PBE+D4 run on 4H-carborundum (10-10) surface (space group P63mc), H-capped slab of thickness 10.7 Å finished: electron affinity χ = 2.43 eV
PBE+D3(BJ) run on LuNbS6 (space group Pm), sheet, 2 layers (remark: doubtful) finished: vacuum work function = 5.87 eV
PBE+D3(BJ) run on Mo2ReS5Se (space group Cm), 2D sheet, 1-layer finished: energy of cleavage = 0.59 J/m²
r2SCAN run on BaN2 (space group C2/c), (010) surface, 8.7 Å film finished: density of states N(E) averaged over approximately EF ± 0.2 eV = 0.543 states/eV per atom
PBE run on TiGeSi (001) surface (space group C2/c), 8.7 Å thin film finished: surface energy σ = 1.65 J/m²
PBE run on rock-salt LaP (space group Fm-3m), (001) surface, 15.1 Å film (remark: doubtful) finished: density of states N(E) averaged over approximately EF ± 0.2 eV = 0.053 states/eV per atom
PBEsol run on CsKTl2O2 (space group P-1), Cs_i⁰, 36 atoms per supercell, pure elements as reference finished: formation energy E_f = 1.50 eV
r2SCAN run on Ga2Al2SbAs3 (space group Amm2), v_As⁰ (site 2 of 2), 48 atoms per supercell, pure elements as reference finished: formation energy E_f = 4.11 eV
HSE06@PBE run on Cd4Hg2S3Se3 (space group P3m1) finished: calculated width of the largest electronic gap close to EF = 0.879 eV, calculated energy gap between occupied and unoccupied states = 0.879 eV
PBEsol run on ZnNi2O4 (space group Fd-3m) finished: formation energy from the elements = -1.06 eV atom⁻¹
PBEsol run on Li2Ag (11-20) surface (space group R3m), 5.9 Å thin film finished: density of states N(E) averaged over approximately EF ± 0.2 eV = 0.337 states/eV per atom
LDA run on Heusler NbNi2Al (remark: doubtful: it includes the strain energy of another functional's geometry) finished: formation energy from the elements = -0.47 eV atom⁻¹